DFT results

Q: What does r²SCAN give for Pu₄BiN₃ (Pm3̄m)?
A: The atomic volume is 20.7 Å³ per atom.

Task: estimate the AM05 result for BaNi4InO7 (F-43m) (spins parallel).
Answer: net magnetic moment μ 0.67 μB per atom